Computed values

Within r2SCAN, ScNbMo2Ga in P4/nmm is found to have a theoretical band gap of 0.00 eV.
Mg6RhCd2 in P-62m was studied in PBEsol, where its net magnetic moment equals 0.00 μB/atom.
Within r2SCAN, UTc2Sn in Fm-3m is found to have a volume of 18.2 Å³/atom.
Within HSE06, hexagonal La2O2S in P-3m1 is found to have a static dielectric constant of 15.5.
CsNbSeBr4 in C2 was studied in r2SCAN, where its volume equals 35.7 Å³/atom.
Within r2SCAN, SrHg3 in P6_3/mmc is found to have a density of 10.51 g/cm³, an energy above competing phases of -16 meV/atom, a cohesive energy of 1.26 eV/atom and a states at Fermi level of 0.52 per eV per atom.
KSnS in P-3m1 was studied in r2SCAN+rVV10, where its formation energy equals -0.80 eV/atom.
Within r2SCAN+rVV10, NiHfS2Br2 in R-3m is found to have a density-of-states mass of the electrons of 2.50 mₑ, an electron mass in the lightest direction of 0.47 mₑ, an electron mass in the heaviest direction of 21.01 mₑ, an electrons' distance to the next band at their edge of 0.67 eV, a density-of-states mass of the holes of 1.97 mₑ and a hole mass in the lightest direction of 1.15 mₑ.